DFT results

Calculations on the 17 O atoms (those within 4 Å of the defect) at an O vacancy holding two H (charge 0; as two H on metals; the missing O was bonded to 4 In; nearest metals In at 1.7 Å, In at 2.4 Å, In at 2.4 Å, In at 2.8 Å and Zn at 3.7 Å) in amorphous ternary oxide containing indium and zinc in a mole ratio of 2 to 1 with r²SCAN (remark: not checked against measurements; a learned potential made the glass; includes a lasting rearrangement of the glass) yield an average initial-state O 1s BE shift vs. the same atoms in the defect-free cell of 0.24 eV.

With r²SCAN, we obtain for the 13 O atoms (those within 4 Å of the defect) at an O vacancy (charge +2; the missing O was bonded to 2 In and 2 Zn; nearest metals Zn at 2.4 Å, In at 2.5 Å, Zn at 2.7 Å, In at 2.8 Å and Zn at 2.9 Å) in amorphous ternary oxide containing indium and zinc in a mole ratio of 1 to 1 (remark: not checked against measurements; a learned potential made the glass; without the cell's charged background, about 0.2 eV higher per unit of positive charge) an average initial-state O 1s BE shift vs. the same atoms in the defect-free cell of 0.20 eV.

Calculations on the 12 non-hydroxyl O atoms (those within 4 Å of the defect) at interstitial H (charge -1; as a hydroxyl; nearest metals In at 2.3 Å, In at 2.6 Å, In at 2.7 Å, In at 2.9 Å and In at 3.0 Å) in In$_{2}$O$_{3}$ in the amorphous state with r²SCAN (remark: not checked against measurements; a learned potential made the glass; metals trap two of the electrons, and in HSE06 such forms are almost never as stable as charge +1; includes a lasting rearrangement of the glass; without the cell's charged background, about 0.2 eV higher per unit of positive charge) yield an average initial-state O 1s BE shift vs. the same atoms in the defect-free cell of -0.01 eV.

With r²SCAN, we obtain for the 18 O atoms (those within 4 Å of the defect) at an O vacancy with one H 3.0 Å away (charge -1; as H on metal; the missing O was bonded to 1 In and 2 Zn; the metals nearest to the vacant site are In at 1.5 Å, Zn at 1.7 Å, Zn at 2.6 Å, Ga at 3.1 Å and Zn at 3.1 Å) in amorphous In-Ga-Zn oxide (In:Ga:Zn = 1:1:4) (remark: not checked against measurements; a learned potential made the glass; metals trap two of the electrons, and in HSE06 such forms are almost never as stable as charge +1; without the cell's charged background, about 0.2 eV higher per unit of positive charge) an average initial-state O 1s BE shift vs. the same atoms in the defect-free cell of -0.10 eV.